Relaxed structures from a DFT study of B on C's site at the Si core of the Lomer edge dislocation in SiC (F-43m)

They can include metastable forms and reference structures, such as a clean host or a free molecule. Learned potentials proposed many of the starting structures, and made any amorphous part.

The defect in the dipole's cell (BC279Si280, net moment 1 μB), relaxed in r2SCAN:
560
Lattice="15.3561 -15.482 -1.5404 15.3562 15.482 1.5401 0 0 12.3218" pbc="T T T"
Si 15.311 -13.822 0
C 13.915 -12.652 0
C 16.966 -12.726 0
Si 15.747 -9.397 0
Si 18.827 -9.441 0
Si 12.738 -9.319 0
Si 9.73 -9.207 0
C 14.277 -8.264 0
C 17.314 -8.304 0
C 20.429 -8.345 0.002
C 8.188 -8.195 0
C 11.271 -8.207 0
Si 6.65 -5.161 0
Si 9.727 -5.161 0
Si 12.736 -5.072 0
Si 15.734 -4.99 0.001
Si 18.821 -4.946 0.001
Si 21.967 -4.874 0.001
Si 25.122 -4.874 0.001
C 8.188 -4.178 0
C 5.178 -4.059 0
C 11.198 -4.059 0
C 14.168 -3.909 0.001
C 17.217 -3.86 0.001
C 20.34 -3.788 0
C 26.749 -3.789 0.001
C 23.545 -3.689 0
Si 7.033 -1.037 0.002
Si 9.343 -1.037 0.002
Si 4.163 -0.689 0.006
Si 12.214 -0.689 0.006
Si 1.12 -0.585 0
Si 15.257 -0.585 0
Si 18.358 -0.515 0
Si 28.731 -0.515 0
Si 21.552 -0.363 0
Si 25.538 -0.363 0
C 15.066 -14.907 1.54
Si 14.074 -11.564 1.54
Si 17.123 -11.633 1.54
C 18.761 -10.56 1.54
C 15.665 -10.49 1.54
C 12.678 -10.374 1.54
Si 8.188 -7.183 1.54
Si 11.273 -7.186 1.54
Si 14.288 -7.196 1.54
Si 17.326 -7.192 1.541
Si 20.434 -7.198 1.542
Si 23.544 -7.2 1.541
C 6.641 -6.176 1.541
C 9.735 -6.176 1.54
C 12.779 -6.119 1.54
C 15.79 -6.083 1.541
C 18.867 -6.072 1.541
C 21.989 -6.031 1.541
Si 8.188 -3.176 1.541
Si 5.249 -3.018 1.541
Si 11.127 -3.018 1.541
Si 14.046 -2.826 1.543
Si 17.098 -2.758 1.541
Si 20.257 -2.664 1.541
Si 26.832 -2.664 1.54
Si 23.545 -2.533 1.54
C 6.772 -2.052 1.541
C 9.605 -2.052 1.541
C 3.921 -1.768 1.545
C 12.456 -1.768 1.545
C 15.469 -1.673 1.541
C 18.562 -1.611 1.541
C 28.527 -1.611 1.54
C 21.773 -1.478 1.54
C 25.316 -1.479 1.54
Si 6.212 1.42 1.528
Si 10.164 1.42 1.529
Si 3.041 1.592 1.538
Si 13.336 1.592 1.538
Si 16.422 1.66 1.54
Si 19.441 1.758 1.54
Si 27.648 1.759 1.54
Si 22.256 2.087 1.54
Si 24.833 2.086 1.54
C 8.188 2.399 1.52
C 4.775 2.655 1.538
C 11.601 2.655 1.538
C 14.767 2.756 1.54
C 17.818 2.829 1.54
C 20.702 3.049 1.54
C 26.387 3.049 1.54
C 23.545 3.323 1.54
Si 6.616 5.963 1.544
Si 9.76 5.963 1.544
Si 12.906 6.04 1.54
Si 15.985 6.085 1.54
Si 18.995 6.163 1.54
Si 22.003 6.275 1.54
C 8.188 7.119 1.541
C 11.304 7.137 1.543
C 14.418 7.178 1.541
C 17.455 7.217 1.54
C 20.461 7.275 1.54
Si 18.996 10.41 1.54
Si 12.912 10.536 1.541
Si 15.999 10.492 1.541
C 14.516 11.622 1.541
C 17.564 11.573 1.541
Si 15.313 -13.821 3.081
C 13.916 -12.652 3.081
C 16.969 -12.725 3.081
Si 15.748 -9.397 3.081
Si 18.828 -9.443 3.081
Si 12.738 -9.319 3.081
Si 9.73 -9.207 3.081
C 20.432 -8.351 3.081
C 14.278 -8.265 3.081
C 17.315 -8.305 3.081
C 8.188 -8.195 3.08
C 11.272 -8.208 3.08
Si 6.65 -5.162 3.081
Si 9.727 -5.162 3.081
Si 12.736 -5.073 3.081
Si 15.734 -4.99 3.081
Si 18.821 -4.945 3.081
Si 21.967 -4.874 3.081
Si 25.122 -4.875 3.081
C 8.188 -4.178 3.082
C 5.178 -4.061 3.081
C 11.198 -4.061 3.081
C 14.168 -3.91 3.082
C 17.217 -3.86 3.081
C 20.34 -3.788 3.081
C 26.749 -3.789 3.081
C 23.545 -3.689 3.081
Si 7.038 -1.042 3.079
Si 9.339 -1.042 3.079
Si 4.173 -0.683 3.08
Si 12.204 -0.683 3.08
Si 1.123 -0.585 3.08
Si 15.253 -0.585 3.08
Si 18.357 -0.515 3.081
Si 28.732 -0.515 3.08
Si 21.551 -0.363 3.081
Si 25.538 -0.363 3.08
C 5.894 0.374 3.08
C 10.482 0.374 3.081
C 2.797 0.513 3.081
C 13.579 0.513 3.08
C 16.667 0.575 3.081
C 19.763 0.673 3.081
C 27.327 0.673 3.081
C 22.726 1.07 3.081
C 24.363 1.069 3.081
Si 8.188 3.595 3.077
Si 4.905 3.759 3.079
Si 11.471 3.759 3.079
Si 14.61 3.849 3.08
Si 17.659 3.918 3.08
Si 20.61 4.1 3.081
Si 26.479 4.101 3.08
Si 23.545 4.288 3.08
C 6.596 4.788 3.078
C 9.78 4.787 3.078
C 12.972 4.921 3.08
C 16.068 4.992 3.081
C 19.055 5.108 3.081
C 22.014 5.27 3.08
C 25.075 5.27 3.08
Si 11.299 8.284 3.082
Si 14.407 8.289 3.081
Si 17.445 8.286 3.081
Si 20.459 8.296 3.081
C 12.866 9.41 3.082
C 15.943 9.399 3.081
C 18.954 9.363 3.081
C 9.744 9.451 3.081
Si 14.634 12.724 3.081
Si 17.686 12.655 3.083
C 16.264 13.809 3.081
C 15.066 -14.907 4.621
Si 14.074 -11.564 4.621
Si 17.123 -11.633 4.621
C 18.761 -10.56 4.621
C 15.665 -10.49 4.621
C 12.678 -10.374 4.621
Si 8.188 -7.183 4.621
Si 11.274 -7.187 4.621
Si 14.288 -7.197 4.621
Si 17.326 -7.193 4.621
Si 20.434 -7.198 4.619
Si 23.544 -7.2 4.62
C 6.641 -6.178 4.621
C 9.735 -6.178 4.621
C 12.779 -6.12 4.621
C 15.79 -6.084 4.621
C 18.867 -6.072 4.62
C 21.989 -6.031 4.62
Si 8.188 -3.175 4.621
Si 5.251 -3.018 4.621
Si 11.126 -3.018 4.621
Si 14.044 -2.825 4.621
Si 17.098 -2.758 4.621
Si 20.257 -2.664 4.621
Si 26.832 -2.664 4.621
Si 23.545 -2.533 4.621
C 6.771 -2.049 4.621
C 9.605 -2.049 4.621
C 3.928 -1.762 4.621
C 12.449 -1.762 4.621
C 15.467 -1.671 4.621
C 18.561 -1.611 4.621
C 28.528 -1.611 4.621
C 21.772 -1.478 4.621
C 25.317 -1.478 4.621
Si 6.227 1.43 4.621
Si 10.15 1.43 4.621
Si 3.045 1.595 4.621
Si 13.331 1.595 4.621
Si 16.42 1.661 4.621
Si 19.44 1.758 4.621
Si 27.649 1.759 4.621
Si 22.256 2.087 4.621
Si 24.833 2.087 4.621
C 8.188 2.405 4.621
C 4.779 2.656 4.621
C 11.597 2.655 4.621
C 14.764 2.756 4.621
C 17.816 2.829 4.621
C 20.702 3.049 4.621
C 26.387 3.049 4.621
C 23.545 3.323 4.621
Si 6.622 5.951 4.621
Si 9.755 5.951 4.621
Si 12.905 6.039 4.621
Si 15.985 6.084 4.621
Si 18.994 6.163 4.621
Si 22.003 6.275 4.621
C 8.188 7.114 4.621
C 11.3 7.131 4.621
C 14.417 7.177 4.621
C 17.455 7.217 4.621
C 20.461 7.274 4.621
Si 18.996 10.409 4.621
Si 12.912 10.536 4.621
Si 15.999 10.491 4.622
C 14.516 11.622 4.621
C 17.564 11.572 4.622
Si 15.311 -13.822 6.162
C 13.915 -12.652 6.161
C 16.966 -12.726 6.161
Si 15.748 -9.397 6.161
Si 18.827 -9.442 6.162
Si 12.738 -9.319 6.161
Si 9.73 -9.207 6.161
C 14.277 -8.265 6.161
C 17.314 -8.304 6.161
C 20.429 -8.345 6.159
C 8.188 -8.195 6.161
C 11.271 -8.207 6.161
Si 6.65 -5.162 6.161
Si 9.727 -5.162 6.161
Si 12.736 -5.073 6.161
Si 15.734 -4.99 6.16
Si 18.821 -4.946 6.16
Si 21.967 -4.874 6.16
Si 25.123 -4.874 6.16
C 8.188 -4.178 6.16
C 5.178 -4.061 6.16
C 11.198 -4.061 6.16
C 14.168 -3.91 6.16
C 17.217 -3.86 6.161
C 20.34 -3.788 6.161
C 26.749 -3.788 6.161
C 23.545 -3.689 6.161
Si 7.038 -1.042 6.162
Si 9.339 -1.042 6.162
Si 4.173 -0.683 6.162
Si 12.204 -0.683 6.162
Si 1.123 -0.585 6.162
Si 15.253 -0.585 6.161
Si 18.357 -0.515 6.161
Si 28.732 -0.515 6.161
Si 21.551 -0.363 6.161
Si 25.538 -0.363 6.161
C 5.894 0.374 6.161
C 10.482 0.374 6.161
C 2.797 0.513 6.161
C 13.579 0.513 6.161
C 16.667 0.575 6.161
C 19.763 0.673 6.161
C 27.327 0.673 6.161
C 22.726 1.07 6.161
C 24.363 1.069 6.161
Si 8.188 3.595 6.165
Si 4.905 3.759 6.163
Si 11.471 3.759 6.163
Si 14.61 3.849 6.162
Si 17.659 3.918 6.161
Si 20.61 4.1 6.161
Si 26.479 4.101 6.161
Si 23.545 4.288 6.161
C 6.596 4.787 6.164
C 9.78 4.787 6.164
C 12.972 4.921 6.162
C 16.068 4.992 6.161
C 19.055 5.108 6.161
C 22.014 5.27 6.161
C 25.075 5.27 6.161
Si 11.299 8.284 6.16
Si 14.407 8.289 6.161
Si 17.444 8.285 6.161
Si 20.459 8.295 6.161
C 12.866 9.409 6.16
C 15.942 9.398 6.161
C 18.953 9.362 6.161
C 9.744 9.451 6.16
Si 14.635 12.724 6.161
Si 17.689 12.657 6.161
C 16.266 13.811 6.161
C 15.062 -14.908 7.701
Si 14.073 -11.564 7.702
Si 17.12 -11.633 7.703
C 18.759 -10.559 7.702
C 15.663 -10.489 7.701
C 12.677 -10.374 7.701
Si 8.188 -7.183 7.701
Si 11.273 -7.186 7.701
Si 14.288 -7.196 7.701
Si 17.325 -7.192 7.701
Si 20.433 -7.196 7.7
Si 23.544 -7.197 7.7
C 6.641 -6.176 7.701
C 9.735 -6.176 7.701
C 12.779 -6.119 7.701
C 15.789 -6.083 7.701
C 18.867 -6.071 7.701
C 21.988 -6.03 7.701
Si 8.188 -3.176 7.701
Si 5.249 -3.018 7.701
Si 11.127 -3.018 7.701
Si 14.046 -2.827 7.699
Si 17.099 -2.759 7.701
Si 20.257 -2.664 7.701
Si 26.832 -2.664 7.701
Si 23.545 -2.533 7.701
C 6.772 -2.052 7.7
C 9.605 -2.052 7.701
C 3.921 -1.768 7.697
C 12.456 -1.768 7.697
C 15.469 -1.673 7.701
C 18.562 -1.611 7.701
C 28.527 -1.611 7.701
C 21.773 -1.478 7.701
C 25.316 -1.479 7.701
Si 6.212 1.42 7.713
Si 10.164 1.42 7.713
Si 3.041 1.592 7.704
Si 13.336 1.592 7.704
Si 16.422 1.66 7.702
Si 19.441 1.758 7.701
Si 27.648 1.758 7.701
Si 22.256 2.087 7.701
Si 24.833 2.086 7.701
C 8.188 2.399 7.722
C 4.775 2.655 7.703
C 11.601 2.655 7.704
C 14.767 2.756 7.702
C 17.818 2.829 7.701
C 20.702 3.049 7.701
C 26.387 3.049 7.701
C 23.545 3.323 7.701
Si 6.616 5.963 7.698
Si 9.76 5.963 7.698
Si 12.906 6.04 7.702
Si 15.985 6.085 7.701
Si 18.995 6.163 7.701
Si 22.003 6.275 7.701
C 8.188 7.119 7.7
C 11.304 7.137 7.699
C 14.418 7.177 7.701
C 17.455 7.217 7.701
C 20.461 7.274 7.701
Si 18.996 10.409 7.701
Si 12.912 10.536 7.701
Si 15.999 10.491 7.7
C 14.516 11.622 7.701
C 17.564 11.572 7.7
Si 15.308 -13.821 9.242
C 13.912 -12.652 9.242
C 16.958 -12.727 9.241
Si 15.747 -9.397 9.241
Si 18.826 -9.441 9.241
Si 12.738 -9.319 9.242
Si 9.73 -9.207 9.242
C 14.277 -8.264 9.242
C 17.313 -8.303 9.241
C 20.427 -8.342 9.241
C 8.188 -8.195 9.242
C 11.271 -8.207 9.242
Si 6.65 -5.161 9.242
Si 9.727 -5.161 9.242
Si 12.736 -5.072 9.242
Si 15.734 -4.99 9.241
Si 18.821 -4.945 9.241
Si 21.966 -4.874 9.241
Si 25.123 -4.874 9.241
C 8.188 -4.178 9.242
C 5.178 -4.059 9.242
C 11.198 -4.059 9.242
C 14.168 -3.909 9.241
C 17.217 -3.86 9.241
C 20.34 -3.788 9.241
C 26.749 -3.789 9.241
C 23.545 -3.689 9.241
Si 7.033 -1.037 9.24
Si 9.343 -1.037 9.24
Si 4.163 -0.689 9.236
Si 12.214 -0.689 9.236
Si 1.12 -0.585 9.242
Si 15.257 -0.585 9.242
Si 18.358 -0.515 9.242
Si 28.731 -0.515 9.241
Si 21.552 -0.363 9.241
Si 25.538 -0.363 9.241
C 5.85 0.344 9.231
C 10.527 0.343 9.231
C 2.786 0.508 9.242
C 13.59 0.508 9.242
C 16.671 0.574 9.241
C 19.765 0.673 9.241
C 27.325 0.673 9.241
C 22.726 1.069 9.241
C 24.363 1.069 9.241
Si 8.188 3.666 9.233
Si 4.899 3.754 9.248
Si 11.477 3.754 9.248
Si 14.613 3.849 9.243
Si 17.66 3.917 9.242
Si 20.611 4.101 9.242
Si 26.479 4.101 9.242
Si 23.545 4.288 9.242
C 6.586 4.809 9.24
C 9.791 4.809 9.24
C 12.974 4.922 9.242
C 16.069 4.993 9.242
C 19.055 5.108 9.242
C 22.014 5.27 9.242
C 25.075 5.27 9.242
Si 11.3 8.286 9.24
Si 14.407 8.29 9.241
Si 17.445 8.286 9.242
Si 20.459 8.296 9.242
C 12.866 9.41 9.241
C 15.943 9.399 9.241
C 18.954 9.363 9.241
C 9.745 9.452 9.241
Si 14.634 12.723 9.241
Si 17.686 12.655 9.239
C 16.264 13.809 9.241
C 15.062 -14.908 10.782
Si 14.073 -11.564 10.781
Si 17.12 -11.633 10.78
C 18.759 -10.559 10.781
C 15.663 -10.489 10.782
C 12.677 -10.374 10.782
Si 8.188 -7.182 10.782
Si 11.273 -7.186 10.782
Si 14.288 -7.196 10.782
Si 17.325 -7.192 10.782
Si 20.433 -7.196 10.783
Si 23.544 -7.197 10.782
C 6.641 -6.176 10.782
C 9.735 -6.176 10.782
C 12.779 -6.118 10.782
C 15.789 -6.083 10.782
C 18.867 -6.071 10.782
C 21.988 -6.03 10.782
Si 8.188 -3.174 10.782
Si 5.25 -3.015 10.782
Si 11.126 -3.015 10.782
Si 14.046 -2.825 10.782
Si 17.099 -2.759 10.782
Si 20.258 -2.664 10.782
Si 26.832 -2.664 10.782
Si 23.545 -2.533 10.782
C 6.773 -2.048 10.782
C 9.603 -2.048 10.782
C 3.921 -1.766 10.782
C 12.455 -1.766 10.782
C 15.47 -1.673 10.782
C 18.562 -1.612 10.782
C 28.527 -1.612 10.782
C 21.773 -1.479 10.782
C 25.316 -1.479 10.782
Si 6.194 1.393 10.782
Si 10.183 1.393 10.782
Si 3.035 1.595 10.782
Si 13.341 1.595 10.782
Si 16.425 1.661 10.782
Si 19.442 1.758 10.782
Si 27.647 1.759 10.782
Si 22.256 2.086 10.782
Si 24.833 2.086 10.782
B 8.188 2.25 10.782
C 4.75 2.642 10.782
C 11.626 2.642 10.782
C 14.775 2.755 10.782
C 17.821 2.829 10.782
C 20.703 3.049 10.782
C 26.386 3.049 10.782
C 23.545 3.323 10.782
Si 6.615 5.97 10.782
Si 9.761 5.97 10.782
Si 12.907 6.041 10.782
Si 15.986 6.085 10.782
Si 18.995 6.163 10.782
Si 22.003 6.275 10.782
C 8.188 7.123 10.782
C 11.305 7.139 10.782
C 14.419 7.178 10.782
C 17.456 7.218 10.782
C 20.462 7.275 10.782
Si 18.996 10.41 10.782
Si 12.912 10.536 10.782
Si 15.999 10.492 10.782
C 14.516 11.622 10.782
C 17.564 11.573 10.781
C 5.85 0.344 12.333
C 10.527 0.343 12.333
C 2.786 0.508 12.322
C 13.59 0.508 12.322
C 16.671 0.574 12.322
C 19.765 0.673 12.322
C 27.325 0.673 12.322
C 22.726 1.07 12.322
C 24.363 1.069 12.322
Si 8.188 3.666 12.331
Si 4.899 3.755 12.316
Si 11.477 3.754 12.316
Si 14.613 3.849 12.321
Si 17.66 3.918 12.322
Si 20.611 4.101 12.322
Si 26.479 4.101 12.322
Si 23.545 4.288 12.322
C 6.586 4.809 12.324
C 9.791 4.809 12.324
C 12.974 4.922 12.321
C 16.069 4.993 12.322
C 19.055 5.108 12.322
C 22.014 5.27 12.322
C 25.075 5.27 12.322
Si 11.3 8.286 12.323
Si 14.408 8.29 12.322
Si 17.445 8.286 12.322
Si 20.459 8.296 12.322
C 12.866 9.41 12.323
C 15.943 9.399 12.322
C 18.954 9.363 12.322
C 9.745 9.452 12.323
Si 14.634 12.723 12.322
Si 17.687 12.657 12.322
C 16.262 13.809 12.322
